Simulation summary

AlTi3N4 (Pm-3m) was studied in DFT (r2SCAN), where its volume equals 9.3 Å³ per atom.

Ni$_{19}$Ge$_{12}$ (C2) was studied in DFT (r2SCAN), where its volume equals 12.3 Å³ per atom.